First-principles data

formula; symmetry; case; functional; electron work function [eV]
PtAu4Ag; Cmc2_1; (110)-oriented surface, slab thickness = 8.4 Å; r2SCAN+SOC; 5.0